Computed values

We ran ωB97M-V//ωB97X-D3(BJ) on gaseous CoCl2Br⁺ (rearranged, cation of: bromodichlorocobalt) and found that its ground-state spin multiplicity is 4.

We ran ωB97M-V//ωB97X-D3(BJ) on gaseous HfCpMe (name: (cyclopentadienyl)(methyl)hafnium) (remark: spin-contaminated) and found that its ground-state spin multiplicity is 1.